orthorhombic Cr<sub>5</sub>Ba<sub>6</sub>SiO<sub>16</sub> in Imm2, No. 44 was studied in r2SCAN+U, where its formation energy equals -2.8 eV/atom.

tetragonal Ba<sub>2</sub>TaMoO<sub>6</sub> (barium tantalum molybdenum oxide) in P4/mmm, No. 123 was studied in DFT-r2SCAN, where its density equals 7.83 g/cm³ and its cohesive energy equals 6.45 eV/atom.

CuTeCl6 in C2 was studied in DFT-r2SCAN, where its formation energy equals -0.7 eV/atom.

Within an optimally tuned hybrid (PBE-based, with a spin-orbit correction), NaYCdO3 in C2/m is found to have a theoretical excess of the least direct gap over the band gap, by the optimally tuned hybrid of 0.06 eV.